First-principles data

cubic yttrium sesquioxide, point defect Sb_Y, ground-state structure at each charge state q
functional: hybrid DFT (HSE06)
remark: not checked against measurements
change in charged-state formation energy at EF = VBM, q = +2, hydrostatic ΔV/V = -1.5%: -126 meV
change in charged-state formation energy at EF = VBM, q = +2, hydrostatic ΔV/V = +1.5%: 118 meV
strain-induced change in formation energy of the defect in charge state +2 with the Fermi level at the valence band maximum, most favourable orientation, (001) biaxial strain of -2%: -104 meV
strain-induced change in formation energy of the defect in charge state +2 with the Fermi level at the valence band maximum, most favourable orientation, (001) biaxial strain of +2%: 270 meV
ΔE_form (-1% strain, uniaxial stress ∥ [110], q = +2, EF at VBM, most stable orientation): -35 meV
ΔE_form (+1% strain, uniaxial stress ∥ [110], q = +2, EF at VBM, most stable orientation): 36 meV

monoclinic HfO2(001) sandwiched between Ti3AlC(001) electrodes, O atom (bonded to 3 Hf at 2.01 to 2.22 Å; 2.5 Å from the defect's centre; 4.9 Å into the monoclinic HfO2(001) from the electrode's outer plane) at F on O's site (2.7 Å into the monoclinic HfO2(001) from the electrode's outer plane) in a stack
functional: LAK ΔSCF on r2SCAN geometries
remark: atoms' shifts narrowly missed their lab check; one small model of the interface; atoms move off their sites; the stack's own moments are left out; the oxide's binding energies are probably too high
O 1s CEBE (zero at EF, scale calibrated to one measured line): 531.33 eV

SiH2I2* → SiHI2* + H* on Cl-precovered, Si-terminated NbSi2(10-12) (9.1 Cl/nm²), cell cross-section 1.53 nm^2
functional: harmonic transition-state theory on RPBE//rev-vdW-DF2
remark: the layer has a lower arrangement that the search missed; the surface itself rearranges; counts from the reactant's rearranged layer; the top may be too high, as its layer is in a higher form than the reactant's; the search may have missed a lower arrangement of the layer; may include a further rebuilding of the surface
log10 γ (reaction probability per gas-phase collision with the surface, no blocking by the layer, 300 °C): -28.5

C2H2 adsorbed on Al/Cu-terminated η2-CuAl (001) (b < c < a axis convention)
functional: r2SCAN+rVV10//rev-vdW-DF2
remark: the same calculation in rev-vdW-DF2 missed its lab check on binding energies
harmonic free energy of adsorption at 10 Pa and 200 °C: -0.85 eV
harmonic free energy of adsorption at 10 Pa and 300 °C: -0.60 eV
harmonic free energy of adsorption at 10 Pa and 400 °C: -0.35 eV

a-In–Ga–Zn–O with cation ratio In:Ga:Zn = 3:2:1, O atom (bonded to 2 In and 1 Zn; 2.46 Å from the defect) at interstitial H (charge -1; as H on metal; nearest metals In at 1.8 Å, In at 1.9 Å, In at 2.7 Å, In at 3.0 Å and Zn at 3.2 Å)
functional: HSE06 on r2SCAN geometries
remark: such values missed their lab check; a learned potential made the glass; usually not the lowest form at this charge
¹⁷O C_Q: 3.02 MHz

H at an interstitial site in amorphous In-Sn oxide (In:Sn = 9:1 at. ratio)
functional: HISS + transition-state theory with r2SCAN prefactors
remark: a learned potential made the glass; the activation energy is too high, to judge by measurements on In-Ga-Zn oxides
sample-to-sample spread (σ) of the diffusion activation energy Ea, q = +1, over 100–400 °C: 0.25 eV

N diffusion along the coincidence interface of Ru(0001) with N-terminated wurtzite AlN(000-1), lattices matched 4:3 by surface cells, in-plane rotation 30°, AlN lattice strained to fit by 0.5% and 0.5%
functional: DFT (r2SCAN)
remark: this method missed its lab check; an idealized interface
nitrogen interstitial migration energy in the [2-1-10] direction: 1.13 eV
nitrogen interstitial migration energy in the [01-10] direction: 1.13 eV

the reaction Ru(acac)3* → Ru(acac)2* + acac* on Al-terminated RuAl(100) precovered with 2.5 CH3 per nm², 1.61 nm² cell, acac: acetylacetonate
functional: harmonic transition-state theory on optB88-vdW//rev-vdW-DF2
remark: the same calculation in rev-vdW-DF2 missed its lab check on clean surfaces' barriers; any barrier to entering the layer is left out; DFT didn't follow the whole path; may be too fast, as any rise to the separated fragments isn't counted
log10 γ (reaction probability per gas-phase collision with the surface, no blocking by the layer, 300 °C): 0.0

tetragonal polymorph of HfO2 (P42/nmc) with 3.12% of its cation sites taken by Sr and 6.25% by Nb, σ = 0, single SQS configuration, Hf29Nb2SrO64
functional: DFT (LDA)
remark: not checked against measurements; the tetragonal cell is distorted, and is tetragonal only on average
shortest lattice parameter of the pseudocubic cell: 5.038 Å
pseudocubic lattice parameter bpc, with apc ≤ bpc ≤ cpc: 5.044 Å
max(apc, bpc, cpc): 5.091 Å

HfSiO4 (I41/amd), Al on Si's site next to P on Si's site, charge -1, spin 1/2, about C1 symmetry, nucleus: O with 1 P at 1.60 Å and 2 Hf at 2.24 to 2.27 Å, 1.6 Å from the atom with the most spin
functional: r2SCAN on HSE06 geometries
remark: this charge is never the stable one; in a test radical the isotropic part was over 25% off the all-electron value
¹⁷O isotropic hyperfine coupling constant: -16.8 MHz
¹⁷O dipolar hyperfine coupling T (A∥ = a_iso + 2T): -3.69 MHz

reaction Ir(C2H4)2(acac)* → Ir(C2H4)2* + acac* on Ir(211) precovered with 4.4 Al per nm², 1.82 nm² cell, acac: acetylacetonate
functional: optB88-vdW//rev-vdW-DF2
remark: the same calculation in rev-vdW-DF2 missed its lab check on clean surfaces' barriers; the barrier may be far too high, as the path may not begin at the reactant's lowest pose; no saddle was found on the path; the clean surface's value is doubtful
E_max(covered) − E_max(clean) along the proposed path, each referenced to the gas: 0.00 eV

Al7BN8 (Cm), Si on N's site, an ordered alloy, on the 2a site with 1 B + 3 Al neighbours at a mean 1.83 Å
functional: DD-RSH-CAM
distance between Si and its nearest neighbor B in the 0 charge state: 1.94 Å
displacement of Si from the lattice site in charge state 0: 0.07 Å
distance between Si and its nearest neighbor B in the -1 charge state: 1.96 Å
displacement of Si from the lattice site in charge state -1: 0.02 Å

pristine rutile TiO2(110), reaction Ti(SCH3)2* + CH3SH(g) → Ti(SCH3)3* + H* (on O) at a top Ti atom (originally bonded to 5 O), 1.15 nm^2 surface supercell
functional: ωB97M-V//r2SCAN+rVV10
remark: not checked against measurements; a state may be metastable; sensitive to the slab's thickness
ligand-uptake reaction energy: -0.38 eV

hydroxylated bixbyite In2O3(111) surface with a bridging OH density of 3.4 nm⁻², reaction O-H* + Sn(OMe)4 → O-Sn(OMe)3* + MeOH (first ligand exchange), periodic surface cell, 1.78 nm²
functional: r2SCAN+rVV10
remark: not checked against measurements
E_ads of the unreacted molecule (negative = bound): -3.61 eV
reaction energy from separated reactants to separated products: -1.78 eV
energy change from the separated reactants to the separated products, at the energetically preferred site found: -1.88 eV
reaction energy excluding product desorption (separated reactants to adsorbed products): -2.58 eV
E_des of the gaseous product: 0.80 eV

ferroelectric LiNbO3 (R3c), Ca on Nb's site
functional: DFT (r2SCAN)
remark: this charge state isn't settled
Bader charge of the Ca atom in charge state +3: 1.62 e

2H-WSe2 (space group P63/mmc) with Re replacing 2% of the W atoms (3.2×10²⁰ cm⁻³), bulk layered material, dopants in the neutral charge state, periodically repeated, pristine-host r2SCAN+rVV10 cell, C2v (mm2) point symmetry at the dopant site, without SOC
functional: r2SCAN on r2SCAN+rVV10 geometries
remark: not checked against measurements; another form is close in energy, and other methods may prefer it
CBM weight on Re: 4.8 %
difference in conduction band edge energy between spin channels (minority minus majority): -0.052 eV

the reaction Co(tmeda)Cl2* → CoCl2* + tmeda* on Co/Si-terminated CoSi(100) precovered with 6.4 Cl per nm², 1.56 nm² cell, tmeda: tetramethylethylenediamine
functional: optB88-vdW//rev-vdW-DF2
remark: the same calculation in rev-vdW-DF2 missed its lab check on clean surfaces' barriers; the barrier may be far too high, as the path may not begin at the reactant's lowest pose; only an estimate, as no saddle converged
Ea from the adsorbed reactant: 0.91 eV

gaseous WO2(OiPr)2, name: diisopropoxodioxotungsten
functional: G0W0@ωB97X-D3(BJ)//ωB97X-D3(BJ)
remark: not checked against measurements
EB of occupied level 19 (numbered from the HOMO, degenerate levels grouped): 27.7 eV
EB of occupied level 20 (numbered from the HOMO, degenerate levels grouped): 31.0 eV

single silver adatom on the clean (100) surface of silicon with a p(2×2) buckled-dimer reconstruction
functional: r2SCAN+rVV10
remark: this method missed its lab check on barriers; a lower route may have been missed
activation energy for surface diffusion by hopping, second-lowest-barrier direction: 0.707 eV

the reaction Si2H6* + F* → SiH3SiH2* + HF* on Si-terminated IrSi(011) (axes b < a < c) precovered with 5.1 F per nm², 1.57 nm² cell
functional: harmonic transition-state theory on rev-vdW-DF2
remark: this method missed its lab check on clean surfaces' barriers; an adsorbed state may be short-lived; it may split as it lands; the surface itself rearranges; the layer rearranges into a higher form than its reference, and a lower one may exist; the barrier may be too high, as the path starts above the reactants' lowest state; the saddle has no imaginary mode on a rigid slab; DFT didn't follow the whole path
log₁₀(k1/s⁻¹), forward step, per site with θ = 1 for each adsorbed reactant, T = 200 °C: 4.2
log₁₀(k1/s⁻¹), forward step, per site with θ = 1 for each adsorbed reactant, T = 300 °C: 5.6
log₁₀(k1/s⁻¹), forward step, per site with θ = 1 for each adsorbed reactant, T = 400 °C: 6.7

pristine (100) facet of TiN, one impact of a neutral 25 eV F atom, 0 K slab, normal-incidence trajectory whose line lies 1.08 Å from N at the top and 1.12 Å from Ti 0.2 Å under the top, taken at the projectile's force maximum
functional: PBEsol on r2SCAN geometries
remark: not checked against measurements; one trajectory, not a mean
P.E. w.r.t. the resting slab and a non-interacting projectile: 10.14 eV

gas-phase reaction Rh(CH2CHCH2)(CO)2 + HBr → RhBr(CO)2 + CH3CHCH2
functional: r2SCAN-D4//ωB97X-D3(BJ)
remark: the same calculation in ωB97M-V missed its lab check on transition metals' reaction enthalpies
reaction enthalpy ΔHr (298 K): 13.5 kJ mol⁻¹

hexagonal boron nitride, C_B–C_N pair, at the measured lattice, charge +1, spin 1/2, about C2v symmetry, nucleus: N with 3 B at 1.43 to 1.46 Å, 2.57 Å from the atom with the most spin, mean of 2 alike
functional: hybrid DFT (HSE06)
¹⁴N isotropic hyperfine coupling constant: 0.86 MHz
dipolar hyperfine coupling T of ¹⁴N (A∥ = A_iso + 2T): 1.45 MHz
¹⁴N NQCC: -0.20 MHz
nuclear quadrupole coupling asymmetry η: 0.71
site spin magnetisation (Voronoi-cell integration): 0.027 electrons
s-orbital spin population in the atom's PAW sphere: 0.001 electrons

monoclinic gallium sesquioxide, N_O–Vac_O pair, O sites with 3 Ga ligands, mean bond length 1.91 Å, and 4 Ga ligands, mean bond length 2.01 Å, net spin moment 0 μB when the charge is +1 and 1 μB when it is 0, metastable geometry at charge +1
functional: r2SCAN + one-dimensional multiphonon theory with HSE06 coupling
remark: one charge is never the lowest (negative U); one vibration describes it poorly; from an extrapolated curve; other routes probably dominate; such values missed their lab check badly, and real capture can be far faster
electron trapping cross-section at room temperature, direct multiphonon mechanism, trap charge +1 before capture: 2e-19 cm²